First-principles data

Formula, System, Theory, Remark, F–Hf bond length [angstrom], d(F–Al_ads) [angstrom]
surface-fluorinated (-111)-oriented monoclinic HfO₂ (fluorine areal density 18.3 nm⁻²), "surface F atom (bonded to Hf, and to Al of the adsorbate; 0.1 Å above the adsorbate-free surface's top heavy atom; one of 2 alike) beside reacted AlMe3 (split into CH3Al (on F) and C2H6 (with no bond to the surface)), at a coverage of 0.76/nm²", r2SCAN+rVV10, "the surface is metastable, as it has a lower form; other products may be lower", 2.16, 1.75